Calculated properties

With PET-OMat-S (machine-learned potential), we obtain for intermetallic Co₂Au₁₀In₃Sn in No. 8 an average volume per atom of 18.2 A^3/atom.